[r2SCAN] La2Pd2Cu15 (R-3m): colour CIELAB (L*) = 80, colour CIELAB (a*) = 1, colour CIELAB (b*) = -2, colour CIELAB (C*) = 3
[r2SCAN] rhombohedral Y3Pd2Al7 (R-3m): colour CIELAB (L*) = 76, colour CIELAB (a*) = -1, colour CIELAB (b*) = -2, colour CIELAB (C*) = 2
[r2SCAN] trigonal Sc3Pt2Zn (P-3m1): colour CIELAB (L*) = 68, colour CIELAB (a*) = 10, colour CIELAB (b*) = 19, colour CIELAB (C*) = 21
[r2SCAN] tetragonal Ca2Pd4AuGa3 (P-4m2): colour CIELAB (L*) = 84, colour CIELAB (a*) = 1, colour CIELAB (b*) = 11, colour CIELAB (C*) = 11
[r2SCAN] Pd2Au6Al (C2/m): colour CIELAB (L*) = 80, colour CIELAB (a*) = 3, colour CIELAB (b*) = 8, colour CIELAB (C*) = 8
[r2SCAN] orthorhombic V6CrGe (Amm2): colour CIELAB (L*) = 79, colour CIELAB (a*) = 2, colour CIELAB (b*) = 2, colour CIELAB (C*) = 3
[r2SCAN] tetragonal NbWRhIr (I-4m2): colour CIELAB (L*) = 82, colour CIELAB (a*) = -2, colour CIELAB (b*) = 0.00, colour CIELAB (C*) = 2
[r2SCAN] Rh2SiSb (Pmn21): colour CIELAB (L*) = 76, colour CIELAB (a*) = -1, colour CIELAB (b*) = 1, colour CIELAB (C*) = 1
[r2SCAN] orthorhombic W2PdPt3 (Pmm2): colour CIELAB (L*) = 79, colour CIELAB (a*) = 1, colour CIELAB (b*) = -2, colour CIELAB (C*) = 2
[r2SCAN] MgCu4Au (F-43m): colour CIELAB (L*) = 85, colour CIELAB (a*) = 3, colour CIELAB (b*) = 5, colour CIELAB (C*) = 6
[r2SCAN] KZnIn6 (P4/mmm): colour CIELAB (L*) = 85, colour CIELAB (a*) = 1, colour CIELAB (b*) = 0.00, colour CIELAB (C*) = 1
[r2SCAN] orthorhombic Zr3Pd3In2Al (Amm2): colour CIELAB (L*) = 80, colour CIELAB (a*) = -1, colour CIELAB (b*) = 5, colour CIELAB (C*) = 6
[r2SCAN] monoclinic SrMg2Si2 (P21/m): colour CIELAB (L*) = 75, colour CIELAB (a*) = -2, colour CIELAB (b*) = -5, colour CIELAB (C*) = 5
[r2SCAN] trigonal SrScGa2Al2 (P-3m1): colour CIELAB (L*) = 76, colour CIELAB (a*) = 2, colour CIELAB (b*) = 1, colour CIELAB (C*) = 2
[r2SCAN] tetragonal Sc2Ti2Ge2C (I4/mmm): colour CIELAB (L*) = 74, colour CIELAB (a*) = 0.00, colour CIELAB (b*) = 0.00, colour CIELAB (C*) = 0.00
[r2SCAN] Ag4ZnGa (Pmm2): colour CIELAB (L*) = 88, colour CIELAB (a*) = 4, colour CIELAB (b*) = 4, colour CIELAB (C*) = 6
[r2SCAN] monoclinic NiSiAsP2 (Cm): colour CIELAB (L*) = 73, colour CIELAB (a*) = -1, colour CIELAB (b*) = 1, colour CIELAB (C*) = 1
[r2SCAN] tetragonal LaIr3P (I4mm): colour CIELAB (L*) = 78, colour CIELAB (a*) = 3, colour CIELAB (b*) = 4, colour CIELAB (C*) = 5
[r2SCAN+rVV10] orthorhombic BaAu2InSe4 (I222): colour CIELAB (L*) = 60, colour CIELAB (a*) = -5, colour CIELAB (b*) = -3, colour CIELAB (C*) = 6
[r2SCAN] trigonal Y3SiS2 (P-3m1): colour CIELAB (L*) = 65, colour CIELAB (a*) = 3, colour CIELAB (b*) = 6, colour CIELAB (C*) = 7
[r2SCAN] hexagonal TiRhAl (P-62m): colour CIELAB (L*) = 80, colour CIELAB (a*) = -6, colour CIELAB (b*) = 5, colour CIELAB (C*) = 8
[r2SCAN] A15 Mo3Pt (Pm-3n): colour CIELAB (L*) = 87, colour CIELAB (a*) = -1, colour CIELAB (b*) = 2, colour CIELAB (C*) = 2
[r2SCAN] monoclinic Sr4Pd2Al3 (C2/m): colour CIELAB (L*) = 80, colour CIELAB (a*) = 1, colour CIELAB (b*) = 11, colour CIELAB (C*) = 11
[r2SCAN] Ca2Ag3Sn4 (Fmmm): colour CIELAB (L*) = 87, colour CIELAB (a*) = 0.00, colour CIELAB (b*) = 5, colour CIELAB (C*) = 5